Computed values

## lithium silver telluride LiAgTe2 in Pnma, no spin
r²SCAN+rVV10 results
calculated bandgap: 0.92 eV

## potassium tetraselenotungstate in Pnma, element: K
a learned potential, harmonic, on a structure that the potential relaxed and DFT didn't results
frequency of the softest zone-centre optic mode with a machine-learning interatomic potential (negative when imaginary): 17 cm^-1
highest zone-centre mode wavenumber from an ML force field neglecting LO/TO splitting: 329 cm^-1
MLIP-predicted frequency of the softest cell-doubling mode (negative for an unstable mode): 13 cm^-1
wavenumber of the largest imaginary mode from a machine-learned force field (written as negative, 0 if absent): 0 cm^-1
MLIP maximum phonon frequency: 330 cm^-1
first moment of the normalised phonon DOS from a machine-learned potential: 125 cm^-1

## K2Te3 in Immm, start: r²SCAN
G₀W₀@r²SCAN results
minimum direct band gap Eg (G0W0 on r2SCAN): 1.55 eV
energy of the minimum direct gap above Eg in r²SCAN-based G₀W₀: 0.20 eV

## hydrogen fluoride in Cmc2_1
r²SCAN, for one domain at 0 K results
absolute value of the piezoelectric charge constant d33 along the c axis: 16.2 pC/N